DFT results

r²SCAN gives a trigonal Al₆AgNiPt₂(112̄0) slab (No. 156) (8.4 Å thick film) an average nearest-neighbor distance of 2.476 Å, a slab thickness d between the centres of the outermost atoms of 6.514 Å and a minimum distance between any two atoms of 2.324 Å.

r²SCAN gives the (100) surface of VPd (P4/nmm) (4.6 Å film) an average nearest-neighbor distance of 2.380 Å, a slab thickness d between the centres of the outermost atoms of 3.632 Å and a minimum distance between any two atoms of 2.105 Å.

r²SCAN gives a tetragonal Nb₄Ta₃(110) slab (No. 139) (7.0 Å thick film) an average nearest-neighbor distance of 2.794 Å, a slab thickness d between the centres of the outermost atoms of 4.632 Å and a minimum distance between any two atoms of 2.750 Å.

r²SCAN gives a monoclinic In₅NP₃As(010) slab (No. 8) (8.1 Å thick film) an average nearest-neighbor distance of 2.379 Å, a slab thickness d between the centres of the outermost atoms of 7.048 Å and a minimum distance between any two atoms of 2.079 Å.

r²SCAN predicts that a tetragonal Ga₂CuAsTe₂(100) slab (No. 119) (8.3 Å thick film) has an average nearest-neighbor distance of 2.495 Å, a slab thickness d between the centres of the outermost atoms of 6.916 Å and a minimum distance between any two atoms of 2.375 Å.

HSE06 predicts that the (010) surface plane of orthorhombic barium manganese tetrafluoride (BaMnF₄) (No. 36) (22.6 Å thick film) (remark: not the ground state) has an average nearest-neighbor distance of 2.178 Å, a slab thickness d between the centres of the outermost atoms of 21.22 Å and a minimum distance between any two atoms of 2.042 Å.

r²SCAN predicts that an orthorhombic SnMgSr(100) slab (No. 62) (16.2 Å thick film) has an average nearest-neighbor distance of 3.054 Å, a slab thickness d between the centres of the outermost atoms of 15.59 Å and a minimum distance between any two atoms of 2.770 Å.

r²SCAN gives an orthorhombic MoW₂Nb₂(110) slab (No. 42) (6.5 Å thick film) an average nearest-neighbor distance of 2.640 Å, a slab thickness d between the centres of the outermost atoms of 5.035 Å and a minimum distance between any two atoms of 2.588 Å.

PBEsol predicts that the (010) surface of Pd2P (Cmc21) (8.3 Å film) has an average nearest-neighbor distance of 2.354 Å, a slab thickness d between the centres of the outermost atoms of 6.084 Å and a minimum distance between any two atoms of 2.313 Å.

HSE06 gives a monoclinic Sr₅N₂Se₂(110) slab (No. 12) (9.2 Å thick film) an average nearest-neighbor distance of 2.565 Å, a slab thickness d between the centres of the outermost atoms of 8.236 Å and a minimum distance between any two atoms of 2.414 Å.

r²SCAN predicts that a cubic Co₆BSn₂(111) slab (No. 225) (12.9 Å thick film) has an average nearest-neighbor distance of 2.111 Å, a slab thickness d between the centres of the outermost atoms of 11.74 Å and a minimum distance between any two atoms of 1.939 Å.

r²SCAN gives an orthorhombic IrNbB₃(001) slab (No. 63) (4.7 Å thick film) an average nearest-neighbor distance of 1.997 Å, a slab thickness d between the centres of the outermost atoms of 3.192 Å and a minimum distance between any two atoms of 1.756 Å.